Calculated properties

r2SCAN gives Ta2W7 (P-1) a K_0 of 292 GPa.

r2SCAN+rVV10 predicts that Mg18GeSe6S13 (R-3) has a K_0 of 76 GPa.

r2SCAN+U gives CoOF (Pmn21) a K_0 of 165 GPa.

r2SCAN gives Zr3RuOs2B3 (Pmma) a K_0 of 248 GPa.

r2SCAN+rVV10 predicts that GdBi16InAs6Te18 (P1) has a K_0 of 27 GPa.

r2SCAN predicts that MnCo3B4 (Pm) has a K_0 of 268 GPa.

r2SCAN+U gives Ni37Os2O40 (P-1) a K_0 of 207 GPa.

r2SCAN+rVV10 gives AgIn3As2Te2 (P-4m2) a K_0 of 51 GPa.

r2SCAN gives KTi9NbGa26O5 (I4mm) a K_0 of 121 GPa.

r2SCAN+rVV10 predicts that MgHg2S3 (Imm2) has a K_0 of 61 GPa.

r2SCAN predicts that CoGaAl2O6 (P2/c) has a K_0 of 253 GPa.

r2SCAN predicts that Ni6GaGe2Sb (Pmc21) has a K_0 of 160 GPa.